First-principles data

Compound, System, Method, Remark, Result
a free-standing (011) film of 8 cation layers cut from polar orthorhombic (Pca21) HfO2, "polar axis c, bare", r2SCAN+rVV10, not checked against measurements; it may have no barrier to the lower form; only metastable, "avg. cation Bader charge, cation layer no. 7 from positive polar face 2.64 e; avg. cation Bader charge, cation layer no. 8 from positive polar face 2.60 e"
"substrate-free Hf0.5Zr0.5O2 film 8 cation layers thick, cut parallel to the (110) plane of the monoclinic P21/c crystal", "interleaved Hf and Zr planes, top and bottom surfaces each with 1 HF adsorbed per 38 Å² cell", r2SCAN+rVV10, not checked against measurements; sensitive to the arrangement of H, average Bader charge per cation in cation layer 7 from the higher-E_vac surface 2.67 e; average Bader charge per cation in cation layer 8 from the higher-E_vac surface 2.64 e